With harmonic transition-state theory on RPBE//rev-vdW-DF2, we obtain for the reaction Ru(EtCp)(dmpd)* → Ru(cyclo[C(CHCH3)CHCHCHCH])(dmpd)* + H* on Ru(0001) precovered with 1.3 dmpd per nm² (1.59 nm² cell, dmpd: 2,4-dimethylpentadienyl) (remark: may be too fast, as any rise to the separated fragments isn't counted; the reactant is unbound in this method, so this means little) a lg(k_fwd/s⁻¹) at 200 °C of 2.4, a lg(k_fwd/s⁻¹) at 300 °C of 4.2 and a lg(k_fwd/s⁻¹) at 400 °C of 5.5.
Calculations on MoCl5(ads) → MoCl4(ads) + Cl(ads) on Mo(110) at an O precoverage of 10.7 nm⁻² (1.12 nm² surface supercell) with harmonic transition-state theory on r²SCAN+rVV10//rev-vdW-DF2 (remark: the same calculation in rev-vdW-DF2 missed its lab check on clean surfaces' barriers; the layer rearranges into a higher form than its reference, and a lower one may exist; it may split as it lands; the layer has a lower arrangement that the search missed; further bonds break past the saddle) yield a lg(k_fwd/s⁻¹) at 200 °C of 6.1, a lg(k_fwd/s⁻¹) at 300 °C of 7.3 and a lg(k_fwd/s⁻¹) at 400 °C of 8.1.